Simulation summary

germanium (Ge), substitutional Cu atom (Cu_Ge), in the q = -3 charge state by HSE06 (remark: from a small supercell, whose images affect the defect strongly) -> distance from Cu to Ge (the 4 nearest Ge) 2.29 Å, stretching force constant between Cu and Ge (the 4 nearest Ge) 6.6 eV/Å²